Task: estimate the DFT (PBEsol) result for TiTa (space group Cmmm).
Answer: density 11.14 g/cm³, mean distance to the nearest neighbour 2.807 Å, lattice constant a 3.230 Å, lattice constant b 4.592 Å, lattice constant c 4.597 Å and shortest distance from Ti to another atom 2.807 Å

When NbO2 (P42/mnm) is measured, the density is 5.9 g/cm³ (rutile type) and a = 4.82, c = 2.98 Å (C4 (rutile type)).
Task: estimate the DFT-LDA result for rutile NbO2 (space group P42/mnm).
Answer: density 6.052 g/cm³, mean distance to the nearest neighbour 1.999 Å, lattice constant a 4.886 Å, lattice constant c 2.871 Å and mean distance from the Nb site to its 6 nearest neighbours 2.030 Å

Q: What does DFT (PBEsol) give for Ce2YO3 (space group P-3m1, trigonal)?
A: The density is 8.024 g/cm³, the mean distance to the nearest neighbour is 2.391 Å, the lattice constant a is 3.419 Å, the lattice constant c is 8.529 Å and the mean distance from the Y site to its 6 nearest neighbours is 2.344 Å.

Q: What does DFT (PBE) give for TaRuSe4 (space group P2_1/c, monoclinic)?
A: The density is 8.327 g/cm³, the mean distance to the nearest neighbour is 2.518 Å, the lattice constant a is 6.263 Å, the lattice constant b is 6.148 Å, the lattice constant c is 6.193 Å and the β of the conventional cell is 90.61 °.

Task: estimate the DFT (PBEsol) result for NbCo2 (space group P6_3/mmc, hexagonal).
Answer: density 9.493 g/cm³, mean distance to the nearest neighbour 2.476 Å, lattice constant a 4.717 Å, lattice constant c 7.655 Å and mean distance from the Nb site to its 16 nearest neighbours 2.789 Å

Q: What does DFT (PBE) give for TiGeO4 (space group Cmmm)?
A: The density is 4.980 g/cm³, the mean distance to the nearest neighbour is 1.930 Å, the lattice constant a is 6.478 Å, the lattice constant b is 6.505 Å, the lattice constant c is 2.920 Å and the mean distance from the Ti site to its 6 nearest neighbours is 1.968 Å.

Task: estimate the DFT (PBEsol) result for CoCuIn2 (space group P4/mmm, tetragonal) (remark: not the ground state).
Answer: density 9.454 g/cm³, mean distance to the nearest neighbour 2.700 Å, lattice constant a 3.118 Å, lattice constant c 6.362 Å and mean distance from the In site to its 13 nearest neighbours 2.867 Å

In experiments on GaSe (phase not stated), the density is 5.03 g/cm³ (298 K).
Task: estimate the PBE+D3(BJ) result for GaSe (space group P6_3/mmc, hexagonal).
Answer: density 5.004 g/cm³, mean distance to the nearest neighbour 2.658 Å, lattice constant a 4.604 Å, lattice constant c 5.376 Å and shortest distance from Ga to another atom 2.658 Å

When MnTe (hexagonal, P63/mmc) at ambient pressure is measured, the density is 6 g/cm³ (298 K).
Q: What does DFT (PBE) give for MnTe (space group Fm-3m, cubic) (under 3 GPa pressure)?
A: The density is 6.709 g/cm³, the mean distance to the nearest neighbour is 2.827 Å and the shortest distance from Mn to another atom is 2.827 Å.

Q: What does DFT (PBEsol) give for Cd2Mn2O7 (space group Fd-3m, cubic)?
A: The density is 6.351 g/cm³, the mean distance to the nearest neighbour is 1.922 Å, the lattice constant a is 9.776 Å and the mean distance from the Mn site to its 6 nearest neighbours is 1.849 Å.

Q: What does DFT (PBEsol) give for In3PSb2 (space group Imm2, orthorhombic)?
A: The density is 5.478 g/cm³, the mean distance to the nearest neighbour is 2.643 Å, the lattice constant a is 4.458 Å, the lattice constant b is 13.38 Å, the lattice constant c is 6.290 Å and the mean distance from the In site to its 4 nearest neighbours is 2.733 Å.

Q: What does DFT (PBEsol) give for CSi3O8 (space group C2, monoclinic)?
A: The density is 2.641 g/cm³, the mean distance to the nearest neighbour is 1.524 Å, the lattice constant a is 6.577 Å, the lattice constant b is 6.567 Å, the lattice constant c is 6.529 Å and the β of the conventional cell is 90.34 °.